Compound	Symmetry	Case	Functional	Remark	Result
gas-phase formation of SiBrCl₃ and HCl from SiCl₄ and HBr by protonolysis	-	-	transition-state theory with Eckart tunneling on ωB97M-V//ωB97X-D3(BJ)	this method missed its lab check on rates	log10 of the rate constant in cm³ molecule⁻¹ s⁻¹ (100 °C, high-pressure limit) -37.3; log10 of the rate constant in cm³ molecule⁻¹ s⁻¹ (200 °C, high-pressure limit) -32.1; log10 of the rate constant in cm³ molecule⁻¹ s⁻¹ (300 °C, high-pressure limit) -28.6; log10 of the rate constant in cm³ molecule⁻¹ s⁻¹ (400 °C, high-pressure limit) -26.2
monoclinic hafnium oxide	-	defect pair of S replacing O and W replacing Hf (S_O–W_Hf), charge -1, spin 3/2, on the O site with 3 Hf at a mean 2.08 Å, about C1 symmetry, nucleus: O with 1 W at 2.08 Å and 3 Hf at 2.08 to 2.19 Å, 2.08 Å from the atom with the most spin	hybrid DFT (HSE06)	-	principal ¹⁷O hyperfine value (smallest in size) -1.82 MHz; principal ¹⁷O hyperfine value (middle in size) 2.89 MHz; principal ¹⁷O hyperfine value (largest in size) -3.62 MHz; core-polarization part of the isotropic ¹⁷O hyperfine coupling 2.19 MHz
amorphous Na2Si2O5	-	reaction Si-O + HF → Si-F + H-O of one molecule with one Si-O bond, at one 1.64 Å bond picked as typical, with the attacked Si bonded to 4 O, and the leaving O to 2 Si at an angle of 130° to the bond, at the transition state	r²SCAN+rVV10	a learned potential made the glass; other bonds change too; the highest of 2 saddles	Bader charge of the attacked Si 3.23 e; Bader charge of the leaving O -1.54 e; Bader charge of the molecule's F -0.86 e; Bader charge of the transferred H 0.68 e
Ru	P63/mmc	Cl-Cl pair (Cl off-centre on a vacant Ru site), 96-site supercell	PBEsol on rescaled r²SCAN geometries	not checked against measurements; may include binding to the vacancy beside Cl; the two sharing one site, which wasn't tried, may be lower; only an order of magnitude, with no vibrational entropy	log10 of the equilibrium pairing constant (the pairs' concentration over the product of the lone atoms', all per host atom, in dilute solution at 100 °C) 14.8; log10 of the equilibrium pairing constant (the pairs' concentration over the product of the lone atoms', all per host atom, in dilute solution at 400 °C) 8.4
Si0.5Ge0.5(100)-(2×1), with one Cl on each dimer atom	-	one impact of a neutral 50 eV Ar atom, incident along the normal, aimed at a point 0.1 Å from the highest atom, which is Cl, on a line that passes 0.10 Å from Cl 2.0 Å above the top and 0.75 Å from Ge at the top, slab at 0 K, at the moment of the greatest force on the projectile	r²SCAN molecular dynamics	one trajectory, not a mean	force on the projectile 81.0 eV/Å; distance from the projectile to the nearest Cl atom 1.33 Å; kinetic energy of the projectile 12.84 eV
monoclinic zirconia	-	Fe replacing Zr (Fe_Zr), charge -2, spin 2, about C1 symmetry, nucleus: O with 3 Zr at 2.10 to 2.18 Å, 2.47 Å from the atom with the most spin	DD-PBE0 on HSE06 geometries	-	isotropic ¹⁷O hyperfine coupling a -4.83 MHz; axial ¹⁷O hyperfine coupling b (A∥ = a + 2b) -1.33 MHz; quadrupole coupling eQVzz/h of ¹⁷O 1.30 MHz; net spin on the atom (in its Voronoi cell) 0.023 electrons
reaction Co(iPr-dad)2* → Co(iPr-dad)* + iPr-dad* on Si-terminated CoSi2(111) precovered with 5.4 Cl per nm²	-	1.49 nm² cell, iPr-dad: 1,4-diisopropyl-1,4-diazabutadiene	harmonic transition-state theory on r²SCAN+rVV10//rev-vdW-DF2	the same calculation in rev-vdW-DF2 missed its lab check on clean surfaces' barriers; DFT didn't follow the whole path; may be too fast, as any rise to the separated fragments isn't counted	log10 of the forward rate constant in s⁻¹ (200 °C) -0.6; log10 of the forward rate constant in s⁻¹ (300 °C) 1.9; log10 of the forward rate constant in s⁻¹ (400 °C) 3.6; log10 of the reaction probability per collision from the gas (300 °C, if the layer doesn't block it) -7.8
amorphous In-Ga-O with In:Ga = 2:1	-	O atom (of a hydroxyl; neighbours In at 2.24 Å (which has 3 O), In at 2.29 Å (5 O), In at 2.33 Å (7 O); H at 0.994 Å; 0.99 Å from the defect) at interstitial H (charge -1; as a hydroxyl; nearest metals In at 2.6 Å, In at 2.6 Å, In at 2.6 Å, Ga at 2.8 Å and In at 2.9 Å)	LAK on r²SCAN geometries	such values missed their lab check; a learned potential made the glass; it may ionize in a larger cell; metals trap two of the electrons, and in HSE06 such forms are almost never as stable as charge +1	quadrupole coupling C_Q of ¹⁷O -4.87 MHz; field-gradient asymmetry η 0.08
monoclinic gallium oxide	-	defect pair of Ca replacing Ga and Li replacing Ga (Ca_Ga–Li_Ga), charge -2, spin 1/2, on the Ga site with 4 O at a mean 1.84 Å and the Ga site with 6 O at a mean 2.00 Å, about C1 symmetry, nucleus: Ga with 6 O at 1.93 to 2.03 Å, 1.93 Å from the atom with the most spin	r²SCAN on HSE06 geometries	-	quadrupole coupling eQVzz/h of ⁶⁹Ga 10.1 MHz; net spin on the atom (in its Voronoi cell) -0.007 electrons
alpha-Al2O3	R-3c	Ca on Al's site next to interstitial H, charge -1, spin 1/2, about C1 symmetry, nucleus: Al with 6 O at 1.84 to 1.98 Å and 1 H at 1.91 Å, 1.91 Å from the atom with the most spin	hybrid DFT (HSE06)	this charge is never the stable one; the isotropic part lacks core polarization	principal ²⁷Al hyperfine value (smallest in size) -22.5 MHz; principal ²⁷Al hyperfine value (middle in size) -32.2 MHz; principal ²⁷Al hyperfine value (largest in size) -32.3 MHz
CdI₂-type ZnBr₂ layer stacked antiparallel on HfSe₂ in the AbC BaC configuration	-	stacking notation starts at the bottom, capitals mark anions, common in-plane lattice imposed on the layers	r²SCAN+rVV10	not checked against measurements	energy relative to AbC AcB stacking 7.88 meV per unit cell; interlayer spacing between the facing atomic planes 3.282 Å; electrostatic potential step (vacuum above minus below) 52.4 mV; interlayer breathing mode of rigid layers 27.0 cm-1; electron transfer from the lower layer to the upper -1.20 ×10¹² cm⁻²
gas-phase dissociative ionization e⁻ + Co(EtCp)(OH) → Co(EtCp) + OH⁺ + 2 e⁻	-	-	B2GP-PLYP-D3(BJ)//ωB97X-D3(BJ)	not checked against measurements	thermochemical threshold energy at 0 K 16.87 eV